Computed values

RuSbP (P2<sub>1</sub>/c); DFT (r2SCAN); ΔE<sub>f</sub>: -0.39 eV per atom
EuGdH<sub>4</sub> (P4/mmm); DFT (r2SCAN); ΔE<sub>f</sub>: -0.69 eV per atom